[harmonic transition-state theory on optB88-vdW//rev-vdW-DF2] reaction Mo(N(CH3)2)4(NH3)* → Mo(N(CH3)2)3(NH3)* + N(CH3)2* on Mo/N-terminated β-Mo2N(001) (remark: the same calculation in rev-vdW-DF2 missed its lab check on barriers; only an estimate, as no saddle converged): log10 k_fwd (s⁻¹) at 200 °C = 11.5, log10 k_fwd (s⁻¹) at 300 °C = 11.7, log10 k_fwd (s⁻¹) at 400 °C = 11.9, log10(k_rev/s⁻¹) at 300 °C, per site at unit coverages = -1.1
[RPBE//rev-vdW-DF2] Co(iPr-dad)2 adsorbed on Co/Si-terminated CoSi(100) precovered with 2.6 CH3 per nm², 1.56 nm² cell, iPr-dad: 1,4-diisopropyl-1,4-diazabutadiene (remark: the same calculation in rev-vdW-DF2 missed its lab check on clean surfaces; the program warned about an electronic state): energy of adsorption (negative = exothermic) = 0.98 eV, shift in adsorption energy vs. the clean surface (positive if weaker) = 0.22 eV
[HSE06 hybrid DFT] wurtzite ZnO [P63mc], Rh on Zn's site, charge +1, spin 1, about C3v symmetry, nucleus: O with 3 Zn at 1.97 to 2.01 Å and 1 Rh at 2.04 Å, 2.04 Å from the atom with the most spin, mean of 3 alike: ¹⁷O HFC principal value Aii (lowest in magnitude) = -13.7 MHz, ¹⁷O principal hyperfine coupling constant (middle by magnitude) = -27.8 MHz, ¹⁷O HFC principal value Aii (greatest in magnitude) = -42.2 MHz, core spin-polarisation contribution to A_iso(¹⁷O) = 11.3 MHz
[HSE06//r²SCAN+rVV10] Ge(100)-(2×1), with one H on each dimer atom, after adsorbing 12.5 O per nm², reaction 1/2 O2(g) → O(surface), 1.28 nm² cell (remark: r2SCAN+rVV10 missed its lab check on metals; a rebuilt layer, which a real surface needn't reach): average reaction energy from zero to this coverage = -2.62 eV, mean reaction energy between 6.2 nm⁻² and this coverage = -2.67 eV